DFT results

1. a-Al2O3 (7.2 OH/nm²), reaction Mo(MeCp)(CO)2(NO) → Mo(MeCp)(CO)(NO)* + CO (Mo(MeCp)(CO)2(NO) = dicarbonyl(methylcyclopentadienyl)(nitrosyl)molybdenum) at a full inhibitor layer of acetylacetone (enol) (bound by Hacac + OH* → C5H7O2* + H2O; 3.6 per nm²), surface cell area 1.11 nm²: HSE06-D3(BJ)//r²SCAN+rVV10 (remark: not checked against measurements; a surface atom is drawn up, over an unknown barrier; an unconfirmed saddle; one patch of a glass that a learned potential made; the slab has a lower form) saddle-point energy relative to the isolated reactants 2.02 eV, activation barrier relative to the adsorbed state 2.67 eV, inhibitor-induced shift in transition-state energy (inhibited minus uninhibited surface, each at its best site) 1.89 eV
2. amorphous Si3N4 with 4.3 NH2 and 4.3 NH per nm², reaction Ru(tmm)(CO)3 → Ru(tmm)(CO)2* + CO (Ru(tmm)(CO)3 = tricarbonyl(trimethylenemethane)ruthenium) at a full inhibitor layer of acetic acid (bound by AcOH + NH2* → C2H3O2* + NH3; 4.3 per nm²), 1.16 nm² cell: rev-vdW-DF2//r²SCAN+rVV10 (remark: not checked against measurements; a spectator ligand has slipped on or left its metal; from a constrained structure, not a true saddle; its edge-sharing tetrahedra may be unusually reactive; one patch of a glass that a learned potential made; the constraint may raise the top; the slab has a lower form; the true top may be higher) saddle-point energy relative to the isolated reactants 1.94 eV, activation barrier relative to the adsorbed state 2.50 eV, inhibitor-induced shift in transition-state energy (inhibited minus uninhibited surface, each at its best site) 0.96 eV
3. bare Cu(111), reaction [C4H9S]* + Ta(NMe2)5 → NMe2* + [C4H9S]Ta(NMe2)4 (Ta(NMe2)5 = pentakis(dimethylamido)tantalum) at a full inhibitor layer of butanethiol (bound by BuSH → C4H9S* + ½ H2; 6.1 per nm²), 1.48 nm² cell: rev-vdW-DF2//r²SCAN+rVV10 (remark: not checked against measurements; a surface atom is drawn up, over an unknown barrier; an inhibitor lifts off the surface, over an unknown barrier; includes a rearrangement of the surface; the top may be a constrained point on the way into the layer) saddle-point energy relative to the isolated reactants 2.48 eV
4. GaAs(001)-β2(2×4), clean, reaction AsH3(g) → AsH2* + H* (dissociative adsorption) at the two atoms of one dimer (bare As and bare As), one of the top dimers, in-plane cell area 2.55 nm²: HSE06-D3(BJ)//r²SCAN+rVV10 (remark: r2SCAN+rVV10 missed its lab check on barriers; a higher saddle may lie on the way) energy of the transition state above the separated reactants 1.61 eV, reverse barrier 0.45 eV
5. amorphous hydrogenated silicon nitride (SiN:H) with 20 atomic percent hydrogen (simulation cell Si44N62H26), reaction Si-N + CH3OH → Si-OCH3 + H-N of one molecule with one Si-N bond, at one 1.79 Å bond picked for a low transition state, with the attacked Si bonded to 1 H and 3 N, and the leaving N to 1 H and 2 Si at angles of 119° and 126° to the bond: PBE0-D3(BJ) on r²SCAN+rVV10 geometries (remark: barely checked against measurements; the glass is a bond-switching model; probably about 0.2 eV too low, to judge by coupled cluster on molecules; includes a lasting rearrangement of the glass) E_TS (vs. free gas + empty glass) 0.07 eV
6. amorphous HfO2 with 6.7 OH per nm², reaction O-H* + Hf(NMe2)4 → O-Hf(NMe2)3* + HNMe2 (Hf(NMe2)4 = tetrakis(dimethylamido)hafnium) at a full inhibitor layer of (diethylamino)trimethylsilane (bound by SiMe3(NEt2) + H* → SiC3H9* + C4H11N; 2.5 per nm²), less one molecule per cell,, 1.19 nm² cell: r²SCAN+rVV10 (remark: not checked against measurements; from a constrained structure, not a true saddle; one patch of a glass that a learned potential made; the top may be a constrained point on the way into the layer) saddle-point energy relative to the isolated reactants -0.87 eV, inhibitor-induced shift in transition-state energy (inhibited minus uninhibited surface, each at its best site) 1.18 eV
7. amorphous SiO2 with 4.1 OH per nm², reaction O-H* + MoCl5 → O-MoCl4* + HCl at a full inhibitor layer of butylphosphonic acid (bound by BuPO3H2 + OH* → PC4H10O3* + H2O; 3.4 per nm²), 1.45 nm² cell: r²SCAN+rVV10 (remark: not checked against measurements; a higher saddle may lie on the way; from a constrained structure, not a true saddle; one patch of a glass that a learned potential made; the slab has a lower form) saddle-point energy relative to the isolated reactants 2.22 eV, activation barrier relative to the adsorbed state 3.02 eV, inhibitor-induced shift in transition-state energy (inhibited minus uninhibited surface, each at its best site) 2.63 eV
8. pristine W(110), reaction HfCp(NMe2)3 → C11H22HfN3* + H* (by C-H scission; HfCp(NMe2)3 = (cyclopentadienyl)tris(dimethylamido)hafnium) at a full inhibitor layer of 3-hexyne (bound by hexyne → C6H9* + ½ H2; 3.4 per nm²), surface cell area 1.48 nm²: rev-vdW-DF2//r²SCAN+rVV10 (remark: not checked against measurements) saddle-point energy relative to the isolated reactants 2.06 eV, activation barrier relative to the adsorbed state 2.77 eV, inhibitor-induced shift in transition-state energy (inhibited minus uninhibited surface, each at its best site) 4.73 eV
9. a-TiO2 (4.1 OH/nm²), reaction O-H* + MoO2Cl2 → O-MoO2Cl* + HCl at a full inhibitor layer of aniline (bound by aniline + OH* → C6H6N* + H2O; 2.7 per nm²), surface cell area 1.46 nm²: optB88-vdW//r²SCAN+rVV10 (remark: not checked against measurements; one patch of a glass that a learned potential made) saddle-point energy relative to the isolated reactants -1.00 eV, activation barrier relative to the adsorbed state 0.47 eV, inhibitor-induced shift in transition-state energy (inhibited minus uninhibited surface, each at its best site) -0.23 eV, energy of the adsorbed products relative to the separated reactants -1.15 eV, ΔE_r for non-interacting reactants going to non-interacting products -0.56 eV
10. a-SiO2 (1 OH per 6 Si, Si36O75H6 supercell), reaction Si-O + H2 → Si-H + H-O of one molecule with one Si-O bond, scission of a representative 1.62 Å bond, with 4 O around the attacked silicon and 2 Si subtending 131° at the leaving oxygen: r²SCAN+rVV10 (remark: barely checked against measurements; the glass is a bond-switching model; probably about 0.2 eV too low, to judge by coupled cluster on molecules) E_TS (vs. free gas + empty glass) 2.63 eV, energy barrier relative to the most stable pre-reaction complex at the bond 2.19 eV
11. pristine Pt(111), reaction [C2H3O2]* + MoCl5 → Cl* + [C2H3O2]MoCl4* at a full inhibitor layer of acetic acid (bound by AcOH → C2H3O2* + ½ H2; 7.2 per nm²), less one molecule per cell,, surface cell area 1.67 nm²: r²SCAN+rVV10 (remark: not checked against measurements) saddle-point energy relative to the isolated reactants -0.48 eV
12. porous low-k organosilicate glass (SiCOH) with two methyl groups per three Si atoms (simulated as Si27C18O45H54), reaction Si-O + NH3 → Si-NH2 + H-O of one molecule with one Si-O bond, one site selected for low final-state energy, d(Si–O) = 1.63 Å, ∠Si–O–Si = 138°, attacked Si with 3 O and 1 C neighbors, leaving O with 2 Si: r²SCAN+rVV10 (remark: barely checked against measurements; the glass is a bond-switching model; probably about 0.2 eV too low, to judge by coupled cluster on molecules) E_TS (vs. free gas + empty glass) 1.33 eV, energy barrier relative to the most stable pre-reaction complex at the bond 1.69 eV